amorphous Si76Ca24 oxynitride with 52% N by r2SCAN+rVV10 (remark: a learned potential made the glass; this method failed its lab check; its conductivities tend to be low) → k_AF (T = 300 K) 1.02 W m-1 K-1, thermal diffusivity coefficient at 300 K 0.501 mm²/s
amorphous GeTeSe (atomic ratio Ge:Te:Se = 22:15.6:62.4) by a learned potential → mass density 4.251 g/cm^3, atomic number density 30.061 atoms/nm³, MCN 2.452